cubic perovskite CaNiH3 | r2SCAN meta-GGA | field gradient Vzz (Ca) 0.00 ×10²¹ V/m² | field gradient Vzz (Ni) 0.00 ×10²¹ V/m² | field gradient Vzz (H) 0.40 ×10²¹ V/m² | field gradient's asymmetry (H) 0.00 | quadrupole coupling size (H) 0.028 MHz | highest NQR line (H) 0.021 MHz
Cu4Au3Ge [P4/mmm] | r2SCAN meta-GGA | plasma frequency 7.00 eV | rms Fermi velocity 9.71 ×10⁵ m/s | resistivity times mean free path 10.2 ×10⁻¹⁶ Ω m² | lowest plasma frequency 6.73 eV | highest plasma frequency 7.13 eV | resistivity times mean free path along best axis 9.69 ×10⁻¹⁶ Ω m²
SrIrSiN [P4/nmm] | r2SCAN meta-GGA | elastic constant (C11) 201 GPa | elastic constant (C12) 102 GPa | elastic constant (C13) 87.0 GPa | elastic constant (C33) 237 GPa | elastic constant (C44) 66.1 GPa | elastic constant (C66) 98.9 GPa
TlMnScBr6 [P-31c] | r2SCAN+U+rVV10 | field gradient Vzz (Sc) -0.188 ×10²¹ V/m² | field gradient's asymmetry (Sc) 0.00 | quadrupole coupling size (Sc) 1.00 MHz | highest NQR line (Sc) 0.215 MHz | field gradient Vzz (Br) -12.9 ×10²¹ V/m² | field gradient's asymmetry (Br) 0.21